r2SCAN+rVV10 run on NaNi2P2 (I4/mmm) finished: theoretical density = 5.01 g/cm³, atomization energy per atom = 4.19 eV/atom, N(EF) = 0.50 per eV per atom
PBE run on Nb₄B₃C₂ (Cmcm, #63) finished: theoretical density = 7.39 g/cm³, decomposition energy (negative if stable) = -4 meV/atom, atomization energy per atom = 7.64 eV/atom, N(EF) = 0.19 per eV per atom
PBE run on MgNi₂Sn (Fm-3m, #225) finished: theoretical density = 7.33 g/cm³, decomposition energy (negative if stable) = -29 meV/atom, atomization energy per atom = 3.81 eV/atom, N(EF) = 0.51 per eV per atom
r2SCAN run on Lu₃Mn₂CoSi₃ (P4/nmm, #129) finished: theoretical density = 8.28 g/cm³, atomization energy per atom = 4.90 eV/atom, N(EF) = 0.56 per eV per atom